Simulation summary

Within HSE, Au on Si's site next to Te on Si's site in diamond cubic Si (Fd-3m) (net spin 1 μB at charge 0 and 0 μB at charge -1) (remark: the carrier changes its orbital on the way; from an extrapolated curve; such barriers missed their lab check, and real ones can be far lower) is found to have a height of the crossing point above the initial-state minimum in the configuration coordinate diagram, hole capture at q = -1 of 0.98 eV.
Within HISS, a gallium–oxygen divacancy (V_Ga–V_O) in monoclinic InGaZnO4 (IGZO) (#10) (cation-ordered structure, O site coordinated by 2 Ga + 2 Zn (mean distance 1.99 Å), total magnetic moment 1 μB for q = 0 and 0 μB for q = -1) (remark: from an extrapolated curve; such barriers missed their lab check, and real ones can be far lower) is found to have a height of the crossing point above the initial-state minimum in the configuration coordinate diagram, hole capture at q = -1 of 0.08 eV.
Zn at the La position (Zn_La) in hexagonal lanthana (#164) (total spin moment of 1 μB in the -2 charge state and 0 μB in the -3 charge state) was studied in HISS (remark: one charge is never the lowest (negative U); such barriers missed their lab check, and real ones can be far lower), where its classical electron-capture energy barrier from the crossing of the configuration-coordinate curves, initial charge -2 equals 0.06 eV and its Marcus barrier height for electron trapping at the defect with charge -2 equals 0.07 eV.
The N–vacancy pair (N_Ge–V_Ge) in Ge (germanium) (total spin moment of 0 μB in the -1 charge state and 1 μB in the -2 charge state) was studied in DD-r2SCAN (remark: the spin is unsure; depends on the cell's size; such barriers missed their lab check, and real ones can be far lower), where its classical electron-capture energy barrier from the crossing of the configuration-coordinate curves, initial charge -1 equals 0.17 eV and its Marcus barrier height for electron trapping at the defect with charge -1 equals 0.36 eV.
Within DD-r2SCAN, Au at the Si position (Au_Si) in 4H-silicon carbide (#186) (at a hexagonal (h) Si lattice site, total spin moment 2 μB in the +1 charge state and 3 μB in the 0 charge state) (remark: from an extrapolated curve; such barriers missed their lab check, and real ones can be far lower) is found to have a height of the crossing point above the initial-state minimum in the configuration coordinate diagram, hole capture at q = 0 of 0.16 eV.
Within r²SCAN, Te on O's site in β-Ga2O3 (C2/m) (on the O site with 3 Ga neighbours at a mean 1.91 Å, net spin 0 μB at charge +4 and 1 μB at charge +3) (remark: the same atoms are lower as another defect; a lower electronic state was found; one charge is never the lowest (negative U); one vibration describes it poorly; the host also self-traps holes; such barriers missed their lab check, and real ones can be far lower) is found to have a height of the crossing point above the initial-state minimum in the configuration coordinate diagram, hole capture at q = +3 of 0.17 eV.
Ga at the In position (Ga_In) in bixbyite indium(III) oxide (#206) (6-coordinate In site, mean In–O bond length 2.18 Å, spin-only moments 1 μB (charge +1) and 0 μB (charge 0)) was studied in HISS (remark: the host also self-traps holes; from an extrapolated curve; such barriers missed their lab check, and real ones can be far lower), where its height of the crossing point above the initial-state minimum in the configuration coordinate diagram, hole capture at q = 0 equals 0.05 eV and its Marcus barrier for valence-band hole capture by the 0 charge state equals 0.07 eV.
A H interstitial defect (H_i) in m-zirconium dioxide (total magnetic moment 1 μB for q = 0 and 0 μB for q = -1, metastable configuration at q = -1) was studied in DD-r2SCAN (remark: one charge is never the lowest (negative U); a lower electronic state was found; such barriers missed their lab check, and real ones can be far lower), where its classical electron-capture energy barrier from the crossing of the configuration-coordinate curves, initial charge 0 equals 0.03 eV and its Marcus barrier height for electron trapping at the defect with charge 0 equals 0.04 eV.
Within HISS, Os at the Al position (Os_Al) in corundum (aluminum oxide) (total spin moment of 2 μB in the +3 charge state and 3 μB in the +2 charge state) (remark: such barriers missed their lab check, and real ones can be far lower) is found to have a height of the crossing point above the initial-state minimum in the configuration coordinate diagram, hole capture at q = +2 of 0.14 eV and a Marcus barrier for valence-band hole capture by the +2 charge state of 0.14 eV.
Pd at the Si position (Pd_Si) in zincblende Si0.5Ge0.5 (ordered-alloy cell, N↑ − N↓ equivalent to 1 μB with defect charge +1 and 0 μB with defect charge 0) was studied in HSE (remark: the same atoms are lower as another defect; the spin is unsure; from an extrapolated curve; such barriers missed their lab check, and real ones can be far lower), where its height of the crossing point above the initial-state minimum in the configuration coordinate diagram, hole capture at q = 0 equals 0.02 eV.
Within HISS, a lattice vacancy (V_C) in diamond (carbon) (total spin moment of 0 μB in the +2 charge state and 1 μB in the +1 charge state) (remark: such barriers missed their lab check, and real ones can be far lower) is found to have a height of the crossing point above the initial-state minimum in the configuration coordinate diagram, hole capture at q = +1 of 0.05 eV and a Marcus barrier for valence-band hole capture by the +1 charge state of 0.06 eV.
Within DD-r2SCAN, interstitial H in β-Si3N4 (P63/m) (net spin 1 μB at charge 0 and 0 μB at charge -1, in a metastable form at charge 0) (remark: one charge is never the lowest (negative U); from an extrapolated curve; such barriers missed their lab check, and real ones can be far lower) is found to have a height of the crossing point above the initial-state minimum in the configuration coordinate diagram, hole capture at q = -1 of 0.23 eV.
Au on Hf's site in monoclinic HfO2 (P21/c) (net spin 0 μB at charge -1 and 1 μB at charge -2) was studied in r²SCAN (remark: such barriers missed their lab check, and real ones can be far lower), where its classical electron-capture energy barrier from the crossing of the configuration-coordinate curves, initial charge -1 equals 0.10 eV and its Marcus barrier height for electron trapping at the defect with charge -1 equals 0.10 eV.
Within r²SCAN, Cu on Si's site in α-quartz SiO2 (P3221) (net spin 3 μB at charge 0 and 2 μB at charge -1) (remark: such barriers missed their lab check, and real ones can be far lower) is found to have a height of the crossing point above the initial-state minimum in the configuration coordinate diagram, hole capture at q = -1 of 0.30 eV and a Marcus barrier for valence-band hole capture by the -1 charge state of 0.18 eV.
Within r²SCAN, the vacancy–H complex (V_N–H_i) in GaN (gallium nitride) (total spin moment of 1 μB in the +1 charge state and 0 μB in the 0 charge state) (remark: one charge is never the lowest (negative U); such barriers missed their lab check, and real ones can be far lower) is found to have a classical electron-capture energy barrier from the crossing of the configuration-coordinate curves, initial charge +1 of 0.01 eV, a Marcus barrier height for electron trapping at the defect with charge +1 of 0.00 eV, a height of the crossing point above the initial-state minimum in the configuration coordinate diagram, hole capture at q = 0 of 0.11 eV and a Marcus barrier for valence-band hole capture by the 0 charge state of 0.07 eV.
P at the O position (P_O) in MgO (magnesium oxide) (total spin moment of 0 μB in the +3 charge state and 1 μB in the +2 charge state) was studied in HISS (remark: it has rearranged away from the named sites; a lower electronic state was found; one charge is never the lowest (negative U); the carrier changes its orbital on the way; one vibration describes it poorly; from an extrapolated curve; such barriers missed their lab check, and real ones can be far lower), where its classical electron-capture energy barrier from the crossing of the configuration-coordinate curves, initial charge +3 equals 0.47 eV.
Ir at the Ga position (Ir_Ga) in CuAu-type In0.5Ga0.5As (total spin moment of 1 μB in the +1 charge state and 2 μB in the 0 charge state) was studied in HSE (remark: the spin is unsure; such barriers missed their lab check, and real ones can be far lower), where its classical electron-capture energy barrier from the crossing of the configuration-coordinate curves, initial charge +1 equals 0.01 eV, its Marcus barrier height for electron trapping at the defect with charge +1 equals 0.01 eV and its Marcus barrier for valence-band hole capture by the 0 charge state equals 0.10 eV.
Within DD-r2SCAN, Hg at the Al position (Hg_Al) in AlN (aluminum nitride) (total spin moment of 1 μB in the 0 charge state and 0 μB in the -1 charge state) (remark: from an extrapolated curve; such barriers missed their lab check, and real ones can be far lower) is found to have a height of the crossing point above the initial-state minimum in the configuration coordinate diagram, hole capture at q = -1 of 0.56 eV.